Computed values

(001) SnF4, reaction Sn* + F* + H(Me2amd)(g) → Sn(Me2amd)* + HF(g) (Me2amd = N,N'-dimethylacetamidinate) at a top Sn atom (originally bonded to 6 F), lateral cell area of 1.65 nm² / r2SCAN+rVV10 (remark: not checked against measurements) / ligand uptake energy (negative = exothermic) -0.80 eV
pristine Cu(111), band of the symmetric Hf-Cl stretch of Cl bonded to Hf (one mode per cell) at the reacting site after the step HfCl4 → HfCl3* + Cl*, lateral cell size 0.9 nm² / r2SCAN+rVV10 (remark: such values missed their lab check in r2SCAN+rVV10; the product may have lower forms) / harmonic vibrational frequency 361 cm-1